Computed values

formula & case & method & remark & core-level N 1s binding-energy shift (relative to N bonded to 2 C and Ta in gaseous Ta(NtBu)(NEt2)3) [eV] \\
\hline
hydroxylated monoclinic HfO$_2$(-111) surface (2.3 terminal OH/nm², 2.3 bridging OH/nm²) & N atom (in C12H29N3Ta; bonded to 2 C and Ta) of the adsorbed product of the step O-H* + Ta(NtBu)(NEt2)3 → O-Ta(NtBu)(NEt2)2* + HNEt2, coverage 0.76 per nm² & HSE06 ΔSCF on r2SCAN+rVV10 geometries & not checked against measurements; the product may have lower forms & 0.20 \\